MgSiB4 (Cmmm) / MACE-MPA-0 (machine-learned potential) / bulk modulus B0: 166 GPa
CaZnV2O7 (C2) / PET-OMAD-S (machine-learned potential) / bulk modulus B0: 88 GPa
YSi2 (C2/m) / HSE06 / bulk modulus B0: 95 GPa
Nb3Ru5Ni4 (Pmmm) / r2SCAN / bulk modulus B0: 261 GPa
MgCdY6Zn4 (P4/mmm) / MACE-MPA-0 (machine-learned potential) / bulk modulus B0: 52 GPa
RbTlSc2S4 (P-6m2) / r2SCAN / bulk modulus B0: 54 GPa
Hf3Ni4Zn2 (C2/m) / MACE-MPA-0 (machine-learned potential) / bulk modulus B0: 122 GPa
Ag2AlGaO4 (P2/m) / PBEsol / bulk modulus B0: 163 GPa
HfNb4 (C2/m) / r2SCAN / bulk modulus B0: 157 GPa
Fe2WCSn (P4/mmm) / HSE06 / bulk modulus B0: 156 GPa
SiSn (P6_3mc) / HSE06 / bulk modulus B0: 65 GPa
MoIr3Al2 (P4/mmm) / SG4 / bulk modulus B0: 281 GPa
SrCa3O4 (Pm-3m) / SevenNet-l3i5 (machine-learned potential) / bulk modulus B0: 98 GPa
Fe2Co3Al (C2/m) / PET-OMat-S (machine-learned potential) / bulk modulus B0: 166 GPa
V2GaB (P6_3/mmc), constrained to the V2GaC lattice / r2SCAN / bulk modulus B0: 207 GPa
Zr2Ir2Cu (C2/c) / PET-OMat-S (machine-learned potential) / bulk modulus B0: 147 GPa
WMo2NbSe8 (P3m1) / r2SCAN+D3(BJ) / bulk modulus B0: 51 GPa
Ca4ZnPb2 (R-3m) / N12 / bulk modulus B0: 31 GPa
LiNi2 (Fd-3m) / SevenNet-0 (machine-learned potential) / bulk modulus B0: 149 GPa
HgPbSe (P3m1) / r2SCAN / bulk modulus B0: 21 GPa
RuNiF6 (R-3) / MACE-MPA-0 (machine-learned potential) / bulk modulus B0: 21 GPa
Hg8Se3Te5 (P3m1) / Stillinger-Weber (force field) / bulk modulus B0: 45 GPa
LuNbO4 (I41/amd) / SevenNet-l3i5+D3(BJ) (machine-learned potential) / bulk modulus B0: 135 GPa
TaIr3 (I4/mmm) / r2SCAN / bulk modulus B0: 346 GPa